Simulation summary

amorphous InGaZnO4 cooled from the melt at 3 K/ps, O vacancy holding one H (charge 0; as H on metal; the missing O was bonded to 2 In, 1 Ga and 1 Zn; nearest metals In at 1.6 Å, Ga at 2.3 Å, Zn at 2.3 Å, In at 2.4 Å and Ga at 3.4 Å) by r²SCAN (remark: not checked against measurements; a learned potential made the glass; it may ionize in a larger cell; this form is never the stable one in HSE06) → standard deviation of the complete electron paramagnetic resonance line shape from hyperfine coupling to indium, gallium and hydrogen nuclei 744.8 mT, root-mean-square width of the entire electron spin resonance spectrum arising from indium, gallium and hydrogen hyperfine interactions (neglecting the nucleus that broadens it most) 13.0 mT, spin-density participation ratio normalised to a cell of about 170 atoms 0.025
(30-34) twin in MoP (WC prototype) by r²SCAN (remark: not checked against measurements) → work of decohesion to relaxed, pristine free surfaces 3.18 J/m2, bulk work of separation W_sep for the same planes as the GB 4.67 J/m2
Ru_i in amorphous Ti37Al27C36, optimized from starting points in the largest free-volume pockets, avg. over sites by r²SCAN (remark: a learned potential made the glass) → magnetic moment of Ru at the saddle point of the lowest-barrier hop 0.0 Bohr magnetons, nearest-neighbor distance of Ru at the saddle point of the lowest-barrier hop 2.32 angstrom
gas-phase reaction VEt4 → VEt3 + Et by CCSD(T)//PBE0-D3(BJ) → bond dissociation enthalpy at 298 K 203.1 kJ/mol
CC(O)CHC(CF2)O adsorbed on Cu(111) by RPBE//rev-vdW-DF2 (remark: the same calculation in rev-vdW-DF2 missed its lab check) → formation energy relative to CH4(g), H2O(g), HF(g) and H2(g) 12.97 eV
Ta(CH3)2Cl adspecies on the Al termination of Al3Ta(110) by r2SCAN+rVV10//rev-vdW-DF2 (remark: the same calculation in rev-vdW-DF2 missed its lab check) → formation energy w.r.t. Ta(s) + CH4(g) + HCl(g) + H2(g) -0.09 eV
diamond cubic silicon, (Zn(Si)–In(Si)) defect complex, charge 0, spin 1/2, about Cs symmetry, nucleus: Si with 4 Si at 2.35 to 2.36 Å, 3.78 Å from the atom with the most spin, mean of 2 alike by PBEsol on HSE06 geometries (remark: the cell is far too small for this state) → net spin within the atom's Voronoi cell 0.011 electrons
gas-phase dissociative electron attachment e⁻ + HCOOMe → OCH3 + HCO⁻, parent molecule: methyl formate by ωB97M-V//ωB97X-D3(BJ) (remark: not checked against measurements) → thermodynamic energy threshold E_thr at 0 K 3.85 eV
prereaction complex for MoO2Br2(g) + SiH(OSiH3)3(g) → MoH(O)2Br(g) + SiBr(OSiH3)3(g), singlet; second reactant: a molecular model of a hydride; surface modeled: silica by r2SCAN-D4//ωB97X-D3(BJ) (remark: not checked against measurements) → enthalpy at 298 K with respect to the infinitely separated reactants -19.5 kJ/mol
8-formula-unit CaTiO3 perovskite supercell with 2 La substituted for Ca and 2 Sc for Ti, one special quasirandom structure, stress-free, space group P1 by GGA-PBEsol (remark: not checked against measurements) → lowest zone-centre optical mode frequency (40-atom cell, LO–TO splitting neglected) 65 cm^-1, highest optic-mode wavenumber at the Brillouin-zone centre (cell of 40 atoms, LO–TO splitting omitted) 770 cm^-1
a single Mn adatom on bare GaN(10-10) by HSE06+D3(BJ)//r2SCAN+rVV10 (remark: the same calculation in r2SCAN+rVV10 missed its lab check on metal adatoms) → energy change on adsorbing an isolated atom on the surface (negative if bound) -2.239 eV
the reaction CHCHCHCHCH* + O* → CHCHCHCHC* + OH* on Ru(10-11) by r2SCAN+rVV10//rev-vdW-DF2 (remark: not checked against measurements) → reaction energy at infinite separation of the adsorbed species -0.16 eV
lone rhodium atom on a free-standing one-layer 1T-ZrS2 membrane with one missing S atom in the top face by r2SCAN+rVV10 (remark: not checked against measurements) → E_b(top→bottom) through the sheet, referenced to the landing site 1.08 eV, bottom-to-top penetration barrier (E_b) from the as-landed adsorbed state 1.79 eV
ordered Hf0.5Zr0.5O2 [Pc, no. 7], (N(O)–Al(Zr)) defect complex, atomically ordered alloy, global-minimum geometry for each charge state q by HSE (remark: not checked against measurements) → relaxation volume in charge state -1 with the Fermi level at the valence band maximum -1.0 Å^3, V_rel (q = -1, E_F = CBM) -2.8 Å^3
the gas-phase reaction Ti(C5Me5)(OMe)3 + HF → Ti(C5Me5)F(OMe)2 + MeOH by ωB97M(2)//PBE0-D3(BJ) (remark: not checked against measurements) → reaction enthalpy change, ΔH_rxn (298 K) -45.2 kJ/mol
gas-phase EI fragmentation RuH2(CO)2 + e⁻ → [RuH(CO)2]⁺ + H + 2e⁻ by CCSD(T)//ωB97X-D3(BJ) (remark: not checked against measurements) → thermodynamic energy threshold E_thr at 0 K 10.35 eV
free-standing (-111) slab of monoclinic (P21/c) ZrO2 with 5 cation layers, biaxial strain ε = +3%, bare surfaces by one-shot HSE06 on r2SCAN+rVV10 orbitals and geometries (remark: not checked against measurements) → E_surf (mean of both faces, relative to the equally strained crystal) 1.18 J/m2, energy relative to the unstrained bulk monoclinic (P21/c) phase 415.9 meV per cation, E_bulk(parent crystal, same strain) − E_bulk(monoclinic P21/c, unstrained) 70.1 meV per cation
ionizing electron collision that splits a free CuI molecule to give I + Cu⁺ + 2e by CCSD(T)//ωB97X-D3(BJ) (remark: not checked against measurements; includes a large, rough spin-orbit shift) → thermodynamic energy threshold E_thr at 0 K 10.53 eV
gaseous SbCl2(OEt), name: dichloro(ethoxo)antimony by ωB97M-V//ωB97X-D3(BJ) (remark: the ion is at best metastable) → energy of the optimised cation relative to the vertically ionised molecule -0.71 eV
an isolated pair of neutral Co and Xe atoms, lowest electronic state found, spin-unrestricted by scalar-relativistic r2SCAN → number of excess majority-spin electrons at a distance of 0.3 Å 1, number of excess majority-spin electrons at a distance of 0.35 Å 1, number of excess majority-spin electrons at a distance of 0.4 Å 1, number of excess majority-spin electrons at a distance of 0.45 Å 1, number of excess majority-spin electrons at a distance of 0.5 Å 1, number of excess majority-spin electrons at a distance of 0.6 Å 1
Rh self-diffusion along the Σ3 (112)[1-10] symmetric tilt grain boundary in fcc Rh by RPBE (remark: the same calculation in r2SCAN missed its lab check) → E_f(V_Rh) 1.44 eV, E^f_SIA (Rh) 2.61 eV
Pt(PF3)2 adsorbed on Si-terminated PtSi(011) (axes b < a < c) by rev-vdW-DF2 → net charge of the adsorbed species by Bader analysis -0.45 e, adsorption-induced work function shift Δφ for a surface area of 1.58 nm² per adsorbate -0.07 eV, ω_max of the adsorbate (harmonic) 859 cm^-1
Hf(NMe2)4 adsorbed on bare anatase TiO2(101), adsorbed without dissociation, 0.52/nm² by r2SCAN+rVV10 (remark: partly dissociated, with a bond stretched by over 18%) → shortest Hf(adsorbate)-O(surface) bond length 2.08 angstrom, shortest N(adsorbate)-Ti(surface) bond length 2.10 angstrom, largest change in hafnium-nitrogen bond length on adsorption 0.370 angstrom, largest change in carbon-nitrogen bond length on adsorption 0.035 angstrom, largest change in carbon-hydrogen bond length on adsorption -0.014 angstrom
3C-SiC [F-43m], Mn on C's site, charge +2, 3 unpaired electrons, Mn relaxed off the site, like an interstitial beside a vacancy by GGA-PBEsol (remark: from a small supercell, whose images affect the defect strongly) → d(Mn–Si) for the 7th closest Si atom among the neighbours of Mn and of its initial site 3.53 angstrom, k_stretch(Mn–Si) for the 7th closest Si to Mn among those adjacent to it or to its initial site -1.2 eV/Å²
Ce-doped o-ZrO2 (Pca2₁) at 12.5% cation substitution with clustered dopants, fully relaxed Zr28Ce4O64 supercell by GGA-PBEsol → mean static relative permittivity at constant strain 29.7, static k value along the long a-axis at fixed strain 24.8, static dielectric tensor component ε_22 at constant strain 31.3, ε_33^S (static, polar axis c) 33.0
symmetric [1-100] tilt GB on the (22-43) plane in hcp Os by GGA-PBEsol (remark: the same calculation in r2SCAN missed its lab check) → grain boundary formation energy 2.785 J/m2
amorphous Ga-Zn-O with Ga:Zn = 1:2, O atom (bonded to 1 Ga and 3 Zn at 1.92 to 2.04 Å), sample 2, generated by quenching, no defect introduced by r²SCAN (remark: such values missed their lab check; a learned potential made the glass) → ¹⁷O QCC (C_Q) 2.08 MHz, asymmetry η_Q of the quadrupole coupling tensor 0.19
the aqueous cleavage of the In-P bond of In(OH)2(H2O)-PH2 (a cluster model of InP) by HCl, 3 further explicit waters, etchant at 1 mol/L, its parts already together, a path on which the metal first binds the new group by DLPNO-CCSD(T)/CBS//B3LYP-D4 plus ωB97M-V/SMD solvation (remark: this method missed its lab check; the change with temperature is unreliable; the metal has fewer neighbors than in many solids, so may react far more easily than its film; the metal may hold too few waters; ωB97M-V's barriers on metals are below measured ones) → lg(k/s⁻¹) per bond from Eyring theory at 80 °C and c(preassociated etchant) = 1 mol/L -1.3
gaseous CdMe2, name: dimethylcadmium by PBE0-D3(BJ)//ωB97X-D3(BJ) (remark: not checked against measurements) → ionization energy (adiabatic) 8.40 eV
wz-GaN with a cation-site In concentration of 50%, relaxed lattice parameters and positions (zero stress), one Ga24In24N48 SQS, no configurational averaging by GGA-PBEsol (remark: not checked against measurements; the gap is narrow, which makes responses unsure) → k_t² 2.8 %
isolated Cl⁰–Rh⁰ atom pair, lowest state identified, spin-unrestricted SCF by scalar-relativistic r2SCAN → number of excess majority-spin electrons at a distance of 0.25 Å 2, number of excess majority-spin electrons at a distance of 0.3 Å 4, number of excess majority-spin electrons at a distance of 0.35 Å 2, number of excess majority-spin electrons at a distance of 0.4 Å 0.00, number of excess majority-spin electrons at a distance of 0.45 Å 0.00, number of excess majority-spin electrons at a distance of 0.5 Å 0.00
Zr9Ni11 intermetallic [I4/m, no. 87], crystal structure from r2SCAN by PBEsol + Boltzmann transport with a constant mean free path (remark: the same calculation in r2SCAN missed its lab check) → apparent carrier density 1/(e·abs(⟨R_H⟩)) at 295 K 1.60 ×10²² cm⁻³, μ_H(295 K) per nm of mean free path 1.60 cm2/V·s